Crystal & Space group & Case & Functional & Remark & Total magnetic moment per atom [μB per atom] \\
\hline
Fe2Co2PtNi & No. 164 & (10-10) facet, 14.0 Å film & HSE06 & doubtful: the cells may be in different spin or electronic states, so their differences needn't come from the stated change & 1.94 \\
NaSmTe2 & No. 166 & - & r2SCAN & doubtful: the cell isn't fully relaxed & 1.26 \\
Rb3NiO2 & - & (100)-oriented film, about 9 Å thick, with Cs for the outermost Rb & HSE06 & - & 0.17 \\
AlB2-type GdB2 & - & - & HSE06 & - & 2.49 \\
Hf4Fe & No. 87 & (100) facet, 7.7 Å film & PBEsol & - & 0.00 \\
Ni5In & No. 65 & (100) facet, 7.3 Å film & HSE06 & - & 0.62 \\
FeCoPt & No. 63 & - & r2SCAN & - & 1.72 \\
ErPdAsP & P4/nmm & (100) surface, 3.9 Å film & EV93 & - & 0.64 \\
Fe5Ni6Ge & - & (001)-oriented film, about 10 Å thick (on the ordered crystal's own axes), with Co for the outermost Fe & r2SCAN & - & 1.34 \\
Y2CoAg & No. 123 & - & HSE06 & doubtful & 0.15 \\
Co3OsGa & No. 8 & - & optPBE-vdW & - & 0.17 \\
MnPdS2 & No. 166 & (11-20) facet, 4.7 Å film & HSE06 & - & 0.93 \\
Co4NiCu & No. 156 & (11-20) facet, 4.9 Å film & PBEsol & - & 1.28 \\
PdNiAu6 & No. 139 & (100) facet, 4.0 Å film & PBEsol & - & 0.10 \\
orthorhombic MnCoGe & - & (010) facet, 7.4 Å film & r²SCAN+rVV10 & - & 1.58 \\
Fe2Mo & P63/mmc & (10-10) surface, 4.0 Å film & HSEsol & - & 2.00 \\
Mn5FeCo6 & No. 65 & (010) facet, 17.9 Å film & r²SCAN+rVV10 & - & 2.29 \\
TiCrAs & No. 189 & (10-10) facet, 22.7 Å film & PBEsol & - & 0.14 \\
Fe8Co2Si & No. 12 & (100) facet, 13.7 Å film & HSE06 & - & 2.40 \\
Mo3WCr2Pd2N2 & Fmmm & - & PBEsol & - & 0.06 \\
RbNiBr3 & P63/mmc & (11-20) surface, 7.2 Å film & r2SCAN & not the ground state & 0.40 \\
Co3Si & - & (100) film, about 8 Å thick, with Fe for the outermost Co & PBEsol & doubtful: the cells may differ in a second way, such as a distortion that only some of them made, so their differences needn't come from the stated change & 1.15 \\
LaUAs2 & No. 123 & (110) facet, 5.9 Å film & PBEsol+D3(BJ) & - & 0.71 \\
FeCuSb2O6 & No. 146 & - & PBEsol & doubtful: a reported test of magnetic order or of stability may not show what is said of it & 0.50 \\
LiTiTe2 & No. 164 & (10-10) facet, 10.1 Å film & HSE06 & - & 0.25 \\
Mn3FeCoPd2Ni & C2/m & - & r2SCAN & - & 2.30 \\
KH2NiPO5 & Pmn21 & (100) surface, 8.3 Å film & HSE06 & - & 0.20 \\
MnFe2Al3 & No. 123 & - & PBEsol+SOC & - & 0.53 \\
Pt3Ni & No. 47 & - & WC & - & 0.31 \\
CrPS4 & C2/m & - & rev-vdW-DF2 & - & 0.50 \\
Ba2HoNbO6 & No. 225 & - & HISS & - & 0.40 \\
FeCo4 & No. 87 & (110) facet, 8.8 Å film & PBEsol & - & 1.90 \\